r2SCAN gives Ca6Ga2O [P21/c] (remark: the magnetic order is undecided) a largest atomic magnetic moment of 0.19 Bohr magnetons, a net magnetization of 0.10 T and a magnitude of the spin polarisation of the Fermi-level density of states of 50 %. HSE06 gives Si2OSe3 [P-4n2] a computed minimum direct band gap of 3.15 eV. r2SCAN gives a (0001)-oriented CuScHf2N4 surface [P-3m1] (remark: may be polar) a γ_surf of 2.31 J/m2. the study of doping limits (r2SCAN+rVV10, against HSE06's band edges) predicts that KSc3In2Se2S4 [C2/m] has a lowest Fermi level attainable by p-type doping, referenced to the VBM of -0.21 eV and an E_C − E_F at the n-type doping limit of 1.06 eV. r2SCAN gives RbNaY2O4 [P-6m2] a net spin moment of 0.00 μB/atom. r2SCAN+rVV10 gives HfTaTe [P4/nmm] a density of 11.78 g cm⁻³, an E_hull (compound itself excluded from the hull) of 26 meV per atom, an atomisation energy per atom of 6.36 eV per atom and a D(E_F) of 0.57 per eV per atom. r2SCAN predicts that YPd [Pnma] has a shear elastic modulus of 27 GPa and a modulus of elasticity in tension of 75 GPa. r2SCAN+rVV10 predicts that HgBeTe2 [Pna21] has a bulk modulus of 51 GPa. r2SCAN predicts that Ti12Al4C9 [C2/m] has a density of 4.42 g cm⁻³, an E_hull (compound itself excluded from the hull) of 39 meV per atom, an atomisation energy per atom of 6.41 eV per atom and a D(E_F) of 0.20 per eV per atom. r2SCAN+rVV10 gives ZnCoSe2 [I-42d] a density of 5.40 g cm⁻³, an E_hull (compound itself excluded from the hull) of 23 meV per atom and an atomisation energy per atom of 3.56 eV per atom. HSE06 predicts that LiSrYbAlSbSe2 [R-3m] has a computed band gap of 1.35 eV. HSE06 gives Mg3Al6Si2C8 [P21/c] a computed minimum direct band gap of 2.86 eV. r2SCANh gives TlSr7Ag8SiO4(AsO4)7 [Cm] a net spin moment of 0.00 μB/atom. r2SCAN+rVV10 predicts that Hg5Cd5Te2S8 [P21] has a computed band gap of 0.56 eV. r2SCAN gives Mg29Hf6BiN4 [P3m1] (no spin) a ΔE_f of -0.38 eV per atom. r2SCAN+rVV10 gives LaIr [Cmcm] a net spin moment of 0.00 μB/atom. HSE06 gives Th5N6F2 [R-3m] a computed minimum direct band gap of 3.09 eV and a computed fundamental gap including spin–orbit effects of 2.60 eV. r2SCAN gives β-copper thiocyanate [R3m] (remark: no self-trapped carrier was found) a stabilisation energy of the self-trapped hole relative to the delocalised hole of 0.00 eV. HSE06+D3 predicts that Zn4Ga7O4N7HF [Pm] has a computed band gap of 2.30 eV. PBEsol predicts that V3Re4N6 [P-6m2] has a bulk modulus of 387 GPa. r2SCAN+D4 gives a (0001)-oriented tellurium monoiodide surface [P-3m1] an ionization potential of 5.98 eV. r2SCAN+U predicts that tetragonal scheelite BiVO4 [I41/a] has a shear elastic modulus of 47 GPa and a modulus of elasticity in tension of 126 GPa. r2SCAN gives NbN [P4/nmm] a net spin moment of 0.00 μB/atom. HSE06 predicts that Gd3Lu5Sc2H10O10 [P-4m2] has a computed minimum direct band gap of 4.27 eV, a computed fundamental gap including spin–orbit effects of 3.90 eV, a density of 7.71 g cm⁻³ and an E_hull (compound itself excluded from the hull) of 39 meV per atom.